{"compound": "Rb2NiF5", "space_group": "P4/mmm", "method": "r²SCAN+U", "lowest optical vibration at Γ in either order [cm⁻¹]": 73, "spin-phonon shift at Γ [cm⁻¹]": 38}
{"compound": "ordered K0.5Na0.5MoO2", "space_group": "No. 166", "method": "r²SCAN+U", "lowest optical vibration at Γ in either order [cm⁻¹]": 69, "spin-phonon shift at Γ [cm⁻¹]": 19}
{"compound": "perovskite rubidium copper trifluoride", "space_group": "No. 140", "method": "DFT (r2SCAN)", "lowest optical vibration at Γ in either order [cm⁻¹]": 87, "spin-phonon shift at Γ [cm⁻¹]": 22}
{"compound": "Li4CoCuN2", "space_group": "No. 191", "method": "r²SCAN+rVV10", "lowest optical vibration at Γ in either order [cm⁻¹]": -140}